crystal & system & method & remark & result \\
\hline
O vacancy near the interface of a-HfO2 on ML WSe2 & depth 4.6 Å in a-HfO2 from interface 1, 4-fold Hf-coordinated site, E_F = E_V(1L-WSe2), O2 molecule as reference & HSE06+D3(BJ) & one site in one model; a lower structure may be missing; not checked against measurements & formation energy, charge state +2 2.80 eV \\
CHCCHCC_ad on the CoAl(110) facet terminated by both Al and Co and already bearing O adatoms at an areal density of 6.6 nm⁻² & cell cross-section 0.91 nm^2 & rev-vdW-DF2 & this method missed its lab check on clean surfaces; the layer rearranges into a higher form than its reference, and a lower one may exist & energy of formation from CH4(g) and H2(g) 6.88 eV; adsorption energy difference from the bare surface (positive if weaker) 0.91 eV \\
SiH3_ad on the NiSi(111) facet terminated by both Ni and Si and already bearing Cl adatoms at an areal density of 6.9 nm⁻² & cell cross-section 1.16 nm^2 & r2SCAN+rVV10//rev-vdW-DF2 & the same calculation in rev-vdW-DF2 missed its lab check on clean surfaces & energy of formation from SiH4(g) and H2(g) -0.61 eV; adsorption energy difference from the bare surface (positive if weaker) 0.36 eV \\
CCC adsorbate on Al/Cu-terminated η2-CuAl(001) slab (axes b < c < a) & - & optB88-vdW//rev-vdW-DF2 & the same calculation in rev-vdW-DF2 missed its lab check & energy of formation from CH4(g) and H2(g) 6.36 eV \\
one water molecule incorporated either molecularly or dissociatively (two OH) in amorphous GaZnO of composition Ga:Zn = 1:2 & at a site beside a void where it rests at charge 0 as two hydroxyls, with O bonded to Ga at 1.90 Å, Zn at 2.03 Å, Zn at 2.44 Å, and O bonded to Zn at 1.99 Å, Zn at 2.05 Å, Zn at 2.36 Å, Fermi level at the conduction band minimum, against water vapour & HSE06 (relaxed in HSE06) & a learned potential made the glass; not checked against measurements, and a related check on crystals missed; without dispersion; one site in one model & formation energy of the defect in the 0 charge state -0.60 eV \\
HCOO/Ru(0001) precovered with dmbd at a density of 1.3 nm⁻² & 1.59 nm² cell, dmbd: 2,3-dimethylbutadiene & optB88-vdW//rev-vdW-DF2 & the same calculation in rev-vdW-DF2 missed its lab check on clean surfaces & formation energy referenced to gas-phase H2O, CH4 and H2 0.43 eV \\
one N atom replacing one O atom in amorphous Ga-Zn oxide (Ga:Zn atomic ratio 1:1) & at an O site with original Ga–O bond lengths of 1.85, 1.86 and 1.87 Å, E_F at the CBM, referenced to ½N2 and ½O2 & HSE06 (relaxed in HSE06) & a learned potential made the glass; not checked against measurements, and a related check on crystals missed; one site in one model & formation energy of the defect in the +1 charge state 6.26 eV; formation energy of the defect in the 0 charge state 4.79 eV; formation energy of the defect in the -1 charge state 3.50 eV \\
ZnF* on Pt(111) & - & rev-vdW-DF2 & this method missed its lab check & formation energy, ΔE_form, using solid Zn, HF gas and H2 gas as references -1.26 eV \\